First-principles data

r2SCAN+U predicts that Ag2Mn2Fe(PO4)3 [C2] has a minimum P–O interatomic distance of 1.52 angstrom, a minimum Fe–O interatomic distance of 1.96 angstrom, a minimum Mn–O interatomic distance of 2.05 angstrom and a minimum Ag–O interatomic distance of 2.36 angstrom.
r2SCAN+rVV10 gives PdPtBi4 [P4/mmm, No. 123] a minimum Pt–Bi interatomic distance of 2.93 angstrom and a minimum Pd–Bi interatomic distance of 2.94 angstrom.
DFT (r2SCAN) gives Hf3Co2Cu3 [P-62m] a minimum Hf–Co interatomic distance of 2.56 angstrom and a NN Cu–Cu separation of 2.58 angstrom.
DFT (r2SCAN) predicts that Zn3In5 [P-1, No. 2] has a NN Zn–Zn separation of 2.51 angstrom and a minimum Zn–In interatomic distance of 2.77 angstrom.